O8PbPd3 in Pm; DFT (r2SCAN); theoretical density: 7.10 g cm⁻³; energy above the convex hull of competing phases: 52 meV/atom; crystal binding energy relative to isolated atoms: 3.69 eV atom⁻¹
V3Cr3GaGe in Ia-3; DFT (r2SCAN); theoretical density: 7.00 g cm⁻³; energy above the convex hull of competing phases: 63 meV/atom; crystal binding energy relative to isolated atoms: 4.07 eV atom⁻¹; DOS at the Fermi level: 0.36 per eV per atom
GeNbTe in P4/nmm; r2SCAN+rVV10; theoretical density: 7.41 g cm⁻³; energy above the convex hull of competing phases: 59 meV/atom; crystal binding energy relative to isolated atoms: 4.88 eV atom⁻¹; DOS at the Fermi level: 0.48 per eV per atom
Cu2La2O5 in Pna2_1; r2SCAN+U; theoretical density: 5.88 g cm⁻³; energy above the convex hull of competing phases: 47 meV/atom